Sc3PtGa5 (P-62m, hexagonal), Ga_Sc^{0} center, 27-atom host supercell, chemical potentials taken from the elemental phases / r2SCAN+SOC (remark: doubtful: it includes the strain energy of another functional's geometry) / ΔEf: 2.56 eV
Ca3Ag4Al7 (P-1, triclinic), V_Al^{0} center (10-fold site), supercell of 28 atoms / DFT-HSE06 / electronic density of states near the Fermi level (within about 0.4 eV): 0.337 states/eV per atom